We ran ωB97X-D3(BJ) on the gas-phase oxidative addition Ir(C2H4)(acac) + SiH4 → IrH(C2H4)(SiH3)(acac) (acac: acetylacetonate) and found that its Hirshfeld charge q_Ir in reactant 1 is 0.18 e, its second reactant's reacting Si–H bond length is 1.48 angstrom, its Mayer bond order in reactant 2 of the Si–H bond involved in the reaction is 0.96 and its q(Si) (Hirshfeld, second reactant) is 0.29 e.
We ran PBEsol ΔSCF on r2SCAN geometries on the C_Si–V_O pair in alpha-quartz SiO2 (#154) (charge +2, atom: O with 3 Si at 1.77 to 1.81 Å, 1.8 Å from the defect) (remark: such values missed their lab check; an unsure alignment) and found that its O 1s core-electron binding energy shift (ΔCEBE) relative to the pristine lattice is 3.41 eV.